Simulation summary

| Crystal | Space group | Method | Result |
|---|---|---|---|
| Co1 Fe1 O8 P2 | P21/m, #11 | r2SCAN+U | elastic constant C11 139 GPa; elastic constant C12 6.1 GPa; elastic constant C13 56.5 GPa; elastic constant C22 129 GPa; elastic constant C23 3.2 GPa; elastic constant C33 173 GPa |
| defect stannite ZnIn2Se4 | - | r2SCAN+rVV10 | elastic constant C11 54.5 GPa; elastic constant C12 32.6 GPa; elastic constant C13 31.0 GPa; elastic constant C33 54.6 GPa; elastic constant C44 28.8 GPa; elastic constant C66 31.4 GPa |
| Mo1 S8 V3 | Cm, #8 | r2SCAN+rVV10 | elastic constant C11 45.3 GPa; elastic constant C12 12.8 GPa; elastic constant C13 13.3 GPa; elastic constant C22 200 GPa; elastic constant C23 57.1 GPa; elastic constant C33 193 GPa |
| C16H10O10Zn2 | P-1, #2 | r2SCAN+rVV10 | elastic constant C44 15.7 GPa; elastic constant C55 26.2 GPa; elastic constant C66 14.2 GPa; elastic constant C14 -4.3 GPa; elastic constant C15 11.8 GPa; elastic constant C16 -7.5 GPa |
| Fe1 Hf1 Ta1 | I4mm, #107 | r2SCAN | elastic constant C11 296 GPa; elastic constant C12 86.4 GPa; elastic constant C13 110 GPa; elastic constant C33 242 GPa; elastic constant C44 76.5 GPa; elastic constant C66 51.1 GPa |
| Sc4CoRh2Zn | R-3m | r2SCAN | elastic constant C11 184 GPa; elastic constant C12 84.0 GPa; elastic constant C13 80.6 GPa; elastic constant C33 187 GPa; elastic constant C44 50.9 GPa; elastic constant C14 -1.8 GPa |
| Sn1 Y1 | Cmcm, #63 | r2SCAN | elastic constant C11 114 GPa; elastic constant C12 31.2 GPa; elastic constant C13 69.7 GPa; elastic constant C22 154 GPa; elastic constant C23 19.7 GPa; elastic constant C33 118 GPa |
| C14H12F12I2N2 | P-1, #2 | r2SCAN+rVV10 | elastic constant C44 14.3 GPa; elastic constant C55 9.3 GPa; elastic constant C66 4.8 GPa; elastic constant C14 7.9 GPa; elastic constant C15 2.7 GPa; elastic constant C16 2.2 GPa |
| Se3 Te1 V2 | Pm, #6 | r2SCAN+rVV10 | elastic constant C46 -7.0 GPa |
| B6 Ge2 O16 Sr3 | P-1, #2 | r2SCAN | elastic constant C45 -14.3 GPa; elastic constant C46 5.9 GPa; elastic constant C56 2.3 GPa |
| Ca3 Cu1 Sn3 | C2/m, #12 | r2SCAN | elastic constant C11 92.1 GPa; elastic constant C12 22.5 GPa; elastic constant C13 26.1 GPa; elastic constant C22 94.9 GPa; elastic constant C23 29.9 GPa; elastic constant C33 89.0 GPa |
| Ba1 In5 Ir2 | Immm, #71 | r2SCAN | elastic constant C11 84.8 GPa; elastic constant C12 56.1 GPa; elastic constant C13 32.9 GPa; elastic constant C22 122 GPa; elastic constant C23 58.8 GPa; elastic constant C33 85.1 GPa |
| FeC6H2O4N2·2H2O | P-1, #2 | r2SCAN+rVV10 | elastic constant C44 20.7 GPa; elastic constant C55 38.0 GPa; elastic constant C66 14.6 GPa; elastic constant C14 10.4 GPa; elastic constant C15 -36.3 GPa; elastic constant C16 -19.1 GPa |
| S3 Si2 Te1 Y6 | C2/m, #12 | r2SCAN | elastic constant C11 168 GPa; elastic constant C12 31.6 GPa; elastic constant C13 31.0 GPa; elastic constant C22 138 GPa; elastic constant C23 59.9 GPa; elastic constant C33 138 GPa |
| Al1 C1 Cr1 Mn1 | P-3m1, #164 | r2SCAN | elastic constant C11 337 GPa; elastic constant C12 76.6 GPa; elastic constant C13 89.0 GPa; elastic constant C33 322 GPa; elastic constant C44 126 GPa; elastic constant C14 4.6 GPa |
| Au5 Ca2 Zn5 | Pmmm, #47 | r2SCAN | elastic constant C11 178 GPa; elastic constant C12 73.4 GPa; elastic constant C13 79.0 GPa; elastic constant C22 128 GPa; elastic constant C23 60.5 GPa; elastic constant C33 127 GPa |